- a-SiO2 (4.1 OH/nm²), reaction O-[C4H12NSi]* + Hf(OtBu)4 → O-Hf(OtBu)3* + [C4H12NSi]OtBu (Hf(OtBu)4 = tetrakis(tert-butoxo)hafnium) at a full inhibitor layer of bis(dimethylamino)dimethylsilane (bound by SiMe2(NMe2)2 + H* → SiC4H12N* + C2H7N; 2.1 per nm²), less one molecule per cell,, in-plane cell area 1.45 nm², pressure of the gas 10 Pa: transition-state theory on HSE06-D3(BJ)//r2SCAN+rVV10 (remark: not checked against measurements; crowded by its periodic images; from a constrained structure, not a true saddle; one patch of a glass that a learned potential made; the reference layer relaxed to a lower form; the slab has a lower form; with estimated vibrations) log10 of the rate constant of the reaction from the adsorbed state in s⁻¹ (250 °C) -8.6